Computed values

KAuH2Cl8 (space group #2) was studied in r2SCAN+rVV10, where its heat of formation equals -0.80 eV per atom. Within r2SCAN+U+rVV10, TlMgMnCl5 (space group C2/c) is found to have a heat of formation of -1.67 eV per atom. La3Rh2B2P3 (space group #139) was studied in r2SCAN, where its heat of formation equals -1.19 eV per atom. (PCl6)(P5N4Cl12) (space group #11) was studied in r2SCAN+rVV10, where its heat of formation equals -0.79 eV per atom. Within r2SCAN, Lu4Ir7Ge6 (space group Im-3m) is found to have a heat of formation of -0.94 eV per atom. Within r2SCAN, La2Pd3Ga2 (space group #63) is found to have a heat of formation of -0.87 eV per atom. Within r2SCAN+U, Sr3CoTa2O9 (space group P-3m1) is found to have a heat of formation of -3.14 eV per atom. Within r2SCAN+rVV10, C6H18HgMnN4Sb2Se5 (space group #2) is found to have a heat of formation of -0.24 eV per atom. K3Pd2H4 (space group #63) was studied in r2SCAN, where its heat of formation equals -0.27 eV per atom. Ti5TaRh2 (space group #139) was studied in r2SCAN, where its heat of formation equals -0.41 eV per atom. Within r2SCAN+U, FeNpO4 (space group #14) is found to have a heat of formation of -2.61 eV per atom. Within r2SCAN, PuCuSbH (space group #156) is found to have a heat of formation of -0.64 eV per atom.